TiCo₄Al₃ (#139) by optB88-vdW → D(E) averaged from about 0.2 eV below to about 0.2 eV above E_F 0.630 states/eV per atom, spin polarization near E_F 46.59 %, highest spin moment of any atom 0.279 μB